| crystal | symmetry | case | method | Bader charge of Pt [e] | magnetic moment of Pt [μB] | relaxation volume [Å³] | shortest Pt-Ni distance [Å] | shortest Pt-Al distance [Å] |
|---|---|---|---|---|---|---|---|---|
| nickel monoaluminide | Pm-3m | aluminum-site platinum (PtAl) | r2SCAN | -1.49 | 0.0 | 2.8 | 2.60 | 2.78 |